| Crystal | Symmetry | Theory | Formation energy per atom [eV atom⁻¹] |
|---|---|---|---|
| TaTiMo2P4 | Pmm2 | r2SCAN+SOC | -0.91 |